Calculated properties

Task: estimate the HSE06 hybrid DFT result for a neutral Al vacancy (site 3 of 3) in Al5InN6 (space group P2/m) (24-atom cell) (remark: doubtful: the moment doesn't fit the electron count, so bands are partly filled on this k-mesh).
Answer: total magnetic moment per cell 0.500 μB and largest on-site spin moment 0.350 μB

Q: What does PBE+D3(BJ) give for the point defect Pb$_\text{In}$ in ordered In$_{0.5}$Ga$_{0.5}$Se (space group No. 164) (1 in 8) (remark: doubtful: the moment doesn't fit the electron count, so bands are partly filled on this k-mesh)?
A: The total magnetic moment per cell is 0.556 μB and the largest on-site spin moment is 0.109 μB.

Task: estimate the r2SCAN meta-GGA result for Ag substituting for Hg (site 3 of 3) in MgCdHg3S5 (space group Imm2) (16.7% Ag) (remark: doubtful: the moment doesn't fit the electron count, so bands are partly filled on this k-mesh).
Answer: total magnetic moment per cell 0.573 μB and largest on-site spin moment 0.103 μB

Task: estimate the DFT (PBEsol) result for the point defect F$_\text{i}^{0}$ in chromium(III) oxide (Cr$_2$O$_3$) (space group No. 167) (40-atom cell).
Answer: total magnetic moment per cell 1 μB and largest on-site spin moment 2.588 μB

Task: estimate the PBE+D3(BJ) result for the point defect P$_\text{Te}$ (next to 3 Ga) in Ga$_3$InSe$_2$Te$_2$ (space group No. 156) (1 in 8) (remark: doubtful).
Answer: total magnetic moment per cell 0.280 μB and largest on-site spin moment 0.017 μB

Task: estimate the DFT-LDA result for the point defect Ga$_\text{Ge}$ (site 2 of 3) in ordered Ge$_{1.5}$Si$_{1.5}$N$_4$ (space group No. 6) (1 in 6) (remark: doubtful).
Answer: total magnetic moment per cell 0.000 μB and largest on-site spin moment 0.000 μB

Task: estimate the r2SCAN+D3(BJ) result for the point defect Mo$_\text{Nb}$ (site 2 of 2) in LaNb$_2$O$_8$Y (space group No. 5) (1 in 4).
Answer: total magnetic moment per cell 1 μB and largest on-site spin moment 0.451 μB

Q: What does r2SCAN meta-GGA give for the point defect V$_\text{In}^{0}$ in ordered Sc$_{0.5}$In$_{0.5}$N (space group No. 166) (28-atom cell) (remark: doubtful: the moment doesn't fit the electron count, so bands are partly filled on this k-mesh)?
A: The total magnetic moment per cell is 2.704 μB and the largest on-site spin moment is 0.306 μB.